clean (111)-oriented platinum surface, one impact of a neutral 14.3 eV Xe atom, polar angle of incidence 45°, impact parameters of 1.08 Å and 1.87 Å with respect to two first-layer Pt atoms, surface temperature 0 K by r2SCAN molecular dynamics (remark: one trajectory, not a mean) => maximum xenon penetration past the outermost surface atom (negative if short of it) -1.55 Å, smallest projectile–Pt internuclear distance during the collision 2.02 Å, maximum recoil energy of any Pt target atom 4.06 eV